Calculated properties

Ga2Te3Se2 [#12]
functional: r2SCAN+D3(BJ)
volume: 29.2 Å³/atom

Mg2Zn4S3Se3 [#6]
functional: EV93
theoretical widest gap in the density of states around EF: 2.521 eV
theoretical energy separation between the highest filled and lowest empty states: 2.521 eV

V3W3Mo2 [Immm], (100) surface, 7.7 Å film
functional: mBEEF
remark: doubtful: it includes the strain energy of another functional's geometry
surface energy: 3.57 J/m²

Hf3Ta2NbC6 [#2], P_C (next to 3 Hf, 2 Nb and 1 Ta), substituted fraction x = 1/12
functional: GGA-PBEsol
DOS within ~0.4 eV of EF: 0.296 states/eV per atom

Nb2Pd(101) [#140], 6.0 Å thick film
functional: PET-MAD-S 1.6 (machine-learned potential)
surface energy: 2.24 J/m²

SrZrSe3 [Pnma], (010) surface, 3.9 Å film
functional: r²SCAN
E_vac − E_VBM: 6.39 eV

SrPt2InSb(010) [#11], 4.5 Å thick film
functional: r²SCAN
DOS within ~0.2 eV of EF: 0.443 states/eV per atom

europium(II) chloride [#62]
functional: GGA-PBEsol
volume: 23.8 Å³/atom

LaAsS [#62]
functional: r²SCAN
theoretical energy separation between the highest filled and lowest empty states: 0.029 eV

CaScTiPt2(100) [#119], 13.1 Å thick film
functional: r²SCAN
surface energy: 1.39 J/m²

Ti2Ni3PdSi2Ge2 [#5]
functional: PET-OMat-S (machine-learned potential)
volume: 14.1 Å³/atom

Ti3PtC2 [#194], neutral V_Ti (6-fold site), supercell of 48 atoms
functional: GGA-PBEsol
DOS within ~0.4 eV of EF: 0.541 states/eV per atom